DFT results

r2SCAN+SOC run on NaSbP2S6 in P21, conduction-band electrons finished: highest power factor over relaxation time (300 K) = 5.5 ×10¹⁰ W/(m K² s), highest power factor over relaxation time (600 K) = 9.6 ×10¹⁰ W/(m K² s), highest power factor over relaxation time (900 K) = 11 ×10¹⁰ W/(m K² s)
r2SCAN+SOC run on Mg3Cu2Zn2P4 in P-3m1, holes (remark: The undoped crystal's own electrons and holes change the coefficient by 10 μV/K or more up to 10²⁰ per cm³ at 300 K, up to 10²⁰ at 600 K and up to 10²⁰ at 900 K, and the second set's often at heavier doping and lower temperature too. Those values, of which some even have their sign reversed, hang on the overlap, and on giving electrons and holes the same relaxation time. r2SCAN can close a real gap. HSE06 gives these bands a gap of 0.13 eV) finished: highest power factor over relaxation time (300 K) = 3.7 ×10¹⁰ W/(m K² s), highest power factor over relaxation time (600 K) = 12 ×10¹⁰ W/(m K² s), highest power factor over relaxation time (900 K) = 22 ×10¹⁰ W/(m K² s)